Q: What does r²SCAN+rVV10 give for monoclinic monogermane (GeH4) (space group C2/c)?
A: The energy relative to the P212121 structure is 160.1 meV/atom.

Task: estimate the DFT (PBEsol) result for hexagonal tellurium disulfide (TeS2) (space group P63/mmc) (remark: doubtful: it includes the strain energy of another functional's geometry).
Answer: energy relative to the P212121 structure 108.0 meV/atom